HfF4 (100) with one HfF4 unit added, reaction Hf* + 4 F* + 2 Hhfac(g) → HfF2(hfac)2(g) + 2 HF(g) at the added Hf atom (originally bonded to 6 F), 1.52 nm² slab cell by rev-vdW-DF2//r2SCAN+rVV10 (remark: r2SCAN+rVV10 missed its lab check on which materials etch) → overall ΔE per removed atom 1.09 eV
bulk solid ZrF4 (C2/c), etch reaction ZrF4(s) + HCOOH(g) → ZrF3(HCOO)(g) + HF(g) by HSE06-D3(BJ)//r2SCAN+rVV10 (remark: only r2SCAN+rVV10 has a lab check's verdict) → overall ΔE per removed atom 2.52 eV
clean a-HfO2, reaction Hf* + 4 CH3OH(g) → Hf vacancy holding 4 H + Hf(OCH3)4(g) at a top Hf atom (originally bonded to 5 O), 1.19 nm² slab cell by HSE06-D3(BJ)//r2SCAN+rVV10 (remark: r2SCAN+rVV10 missed its lab check on which materials etch; one patch of a glass that a learned potential made) → overall ΔE per removed atom -1.90 eV
bulk solid ZnO (P63mc), etch reaction ZnO(s) + 2 CH3OH(g) → Zn(OCH3)2(g) + H2O(g) by rev-vdW-DF2//r2SCAN+rVV10 (remark: only r2SCAN+rVV10 has a lab check's verdict) → overall ΔE per removed atom 1.80 eV
fluorinated alpha-Al2O3(0001), 10.2 F/nm², reaction Al* + 3 F* + 3 HI(g) → Al vacancy + AlI3(g) + 3 HF(g) at a top Al atom (originally bonded to 3 F and 3 O), rebuilt surface geometry, in-plane cell area 1.37 nm² by rev-vdW-DF2//r2SCAN+rVV10 (remark: r2SCAN+rVV10 missed its lab check on which materials etch; the starting site has a lower form; the surface has many rebuilt forms, and lower ones may exist) → overall ΔE per removed atom 5.04 eV
ScF3(100) at its fivefold site, reaction Sc* + 3 F* + PMe3(g) → Sc vacancy + ScF3(PMe3)(g) at a top Sc atom (originally bonded to 5 F), 1.62 nm² cell by HSE06-D3(BJ)//r2SCAN+rVV10 (remark: not checked against measurements; the vacancy's form may be peculiar to r2SCAN+rVV10) → overall ΔE per removed atom 4.44 eV
Cu(s) (Fm-3m), etch reaction Cu(s) + 2 HCl(g) + TMEDA(g) → CuCl2(TMEDA)(g) + H2(g) (TMEDA = tetramethylethylenediamine) by r2SCAN+rVV10 → overall ΔE per removed atom -0.52 eV
m-HfO2(-111) fluorinated to 18.3 F per nm², reaction Hf* + 4 F* + 2 H2(g) → Hf vacancy + HfH2F2(g) + 2 HF(g) at a top Hf atom (originally bonded to already come out onto the surface, 6.3 Å from its site, and has 6 F), rebuilt surface geometry, in-plane cell area 1.31 nm² by rev-vdW-DF2//r2SCAN+rVV10 (remark: r2SCAN+rVV10 missed its lab check on which materials etch; the surface has many rebuilt forms, and lower ones may exist; the surface is metastable, as it has a lower form) → overall ΔE per removed atom 6.62 eV